r2SCAN predicts that VCuNi (space group P-6m2) has a density of states within about 0.2 eV of the Fermi level of 0.815 states/eV per atom and a mean Fermi velocity of 3.140 10⁵ m/s.